Calculated properties

When Ru(EtCp)2 adsorbed on bare θ-TaN(0001), ending in Ta (undissociated, 1.12 molecules/nm²) is calculated with r²SCAN+rVV10 (remark: the program warned about an electronic state; partly dissociated, with a bond stretched by over 18%; the surface is metastable, as it has a lower form), the surface deformation energy is 0.24 eV, the adsorbate preparation energy is 10.16 eV and the interaction energy between the deformed adsorbate and the deformed surface is -16.33 eV.

When dissociation of adsorbed SiHCl3 into adsorbed SiCl3 and adsorbed H on Ni-terminated δ-Ni2Si(100), axes ordered b < a < c, at a CO precoverage of 5.7 nm⁻² (slab cell with a surface area of 1.05 nm²) is calculated with rev-vdW-DF2 (remark: this method missed its lab check on clean surfaces' barriers; the layer rearranges into a higher form than its reference, and a lower one may exist; it may split as it lands), the activation barrier relative to the adsorbed reactant is 0.15 eV.

We ran optB86b-vdW on r²SCAN geometries on Sb migration by the vacancy mechanism in OsAl in Pm-3m (on Al's site, paired with a vacancy of Al, rich limits set by the pure elements or spontaneous vacancies, ignoring other compounds) (remark: the same calculation in r2SCAN missed its lab check; an upper bound; diffusion in real samples may be far faster) and found that its activation energy for diffusion including vacancy formation in the osmium-rich limit is 5.54 eV and its activation energy for diffusion including vacancy formation in the aluminum-rich limit is 6.27 eV.

When the reaction Hf-O + HCl → Hf-Cl + H-O of one molecule with one Hf-O bond in amorphous HfAl2O5 (at one 2.3 Å bond picked for a low transition state, with the attacked Hf bonded to 7 O, and the leaving O to 2 Al and 1 Hf at angles of 99° and 128° to the bond) is calculated with rev-vdW-DF2 on r²SCAN+rVV10 geometries (remark: the same calculation in r2SCAN+rVV10 missed its lab check on reaction energies; a learned potential made the glass; other bonds change too; the search is unsure in glasses with a metal; the molecule falls apart with no barrier; the attacked bond doesn't fully break; includes a lasting rearrangement of the glass), the ΔEr with respect to the isolated gas molecule and the empty glass host (exothermic if < 0) is -0.28 eV.

When heavily doped AlAs (F-43m) with 1.56% substitution of Al by Be ([Be] = 3.4×10²⁰ cm⁻³) (periodic charge-neutral doping, pristine r2SCAN lattice constants, SOC not included) is calculated with LAK on r²SCAN geometries (remark: not checked against measurements), the doping-induced valence band edge shift (aligned at the host cores) is 0.057 eV, the remaining spectral weight at the top of the valence band is 97 %, the Be share of the VB edge is 0.8 %, the energy shift of the bottom of the conduction band on doping, with the cores of the host atoms lined up is 0.034 eV, the Bloch character retained by the conduction band edge is 100 % and the Be character at the bottom of the conduction band is 0.4 %.

We ran G0W0@ωB97X-D3(BJ)//ωB97X-D3(BJ) on gaseous RuH2(CO)3 (name: tricarbonyldihydridoruthenium) (remark: not checked against measurements) and found that its binding energy of occupied level 1 counted down from the HOMO, degenerate levels counted once is 9.3 eV, its binding energy of occupied level 2 counted down from the HOMO, degenerate levels counted once is 9.6 eV, its binding energy of occupied level 3 counted down from the HOMO, degenerate levels counted once is 9.9 eV, its binding energy of occupied level 4 counted down from the HOMO, degenerate levels counted once is 10.6 eV, its binding energy of occupied level 5 counted down from the HOMO, degenerate levels counted once is 12.2 eV and its binding energy of occupied level 6 counted down from the HOMO, degenerate levels counted once is 14.6 eV.

When a Zn atom (bonded to 4 O; 2.70 Å from the defect) at interstitial H (charge -1; as a hydroxyl; nearest metals Zn at 2.3 Å, Zn at 2.3 Å, Zn at 2.6 Å, Zn at 2.7 Å and In at 2.8 Å) in amorphous multicomponent oxide with In, Ga and Zn cations in a mole ratio of 1:3:6 is calculated with r2SCAN (remark: such values missed their lab check; a learned potential made the glass; metals trap two of the electrons, and in HSE06 such forms are almost never as stable as charge +1), the ⁶⁷Zn NQCC (C_Q) is -18.7 MHz and the electric field gradient asymmetry parameter is 0.89.

We ran r²SCAN+rVV10 on acetic acid adsorbed on hydroxylated tetragonal SrTiO3(001), SrO-ended, with 3.3 OH that bridge two Sr and 3.3 lattice OH per nm² (coverage 0.83 per nm², intact) (remark: not checked against measurements; the real surface's reconstruction is left out; the surface is metastable, as it has a lower form; at best metastable, as a reacted form is lower in r2SCAN+rVV10; a bond of the surface opens) and found that its adsorption energy (negative if bound) is -1.39 eV.

When the reaction N-H* + B(OMe)3 → N-B(OMe)2* + MeOH (first ligand exchange) on (0001) surface of β-Si3N4 covered with NH2 (6.0 nm⁻²) and NH (6.0 nm⁻²) (A_cell = 1.50 nm²) is calculated with transition-state theory on r²SCAN+rVV10 (remark: this method missed its lab check on barriers), the lg(k/s⁻¹) for passage over the barrier from the adsorbed state at 100 °C is -2.2, the lg(k/s⁻¹) for passage over the barrier from the adsorbed state at 200 °C is 0.7, the lg(k/s⁻¹) for passage over the barrier from the adsorbed state at 300 °C is 2.6 and the lg(k/s⁻¹) for passage over the barrier from the adsorbed state at 400 °C is 3.9.

We ran r²SCAN ΔSCF on HSE06 geometries on an O atom (bonded to 4 Hf at 2.03 to 2.69 Å; 4.5 Å from the defect's centre; 5.3 Å into the amorphous HfO2 from the interface) at interstitial H (charge -1; 2.9 Å into the amorphous HfO2 from the interface) in a stack of amorphous HfO2 on an amorphous SiO2 substrate (remark: atoms' shifts narrowly missed their lab check; one small model of the interface; includes a wider rearrangement of the stack) and found that its O 1s chemical shift relative to the same atom in the absence of the defect is -0.57 eV.

We ran PBEsol ΔSCF on r²SCAN+rVV10 geometries on an N atom (in C2H6N; bonded to 2 C, and to Ga and In of the surface) of the adsorbed product of the step Hf(NMe2)3* → Hf(NMe2)2* + NMe2* (earlier: Hf(NMe2)4 dissociates at its bond to NMe2) on bare, unpassivated amorphous InGaZnO4 (at a coverage of 0.86/nm²) (remark: its lab check passed, but had no case like this; one small patch, and a learned potential made the glass; the product may have lower forms) and found that its N 1s BE (vs. E_vac of the adsorbate-free surface, one-point calibration to experiment) is 405.03 eV.

When the removal of one surface atom as NbCl(g) on initially bare NbN(100), after replacing 5.2 N per nm² by 3 Cl each (0.78 nm² slab cell) is calculated with r²SCAN+rVV10 (remark: not checked against measurements; a rebuilt layer, which a real surface needn't reach; an upper bound; the slab may be too thin), the lowest removal energy found among the sites, with any ligands supplied by the surface is 5.08 eV.